Computed values

Calculations on In4P2AsSb in P-4m2, tetragonal (+1.5% biaxial strain parallel to (001)) with r2SCAN yield a strain energy Es of 3.108 meV/atom and a mean biaxial stress (tension positive) of 1.153 GPa.
With PBE, we obtain for the lanthanum silver tantalum oxide LaAgTa2O7 in I-4m2, tetragonal (+2% [110] uniaxial strain) a strain energy Es of 2.760 meV/atom and a σ (uniaxial, tension positive) of 3.088 GPa.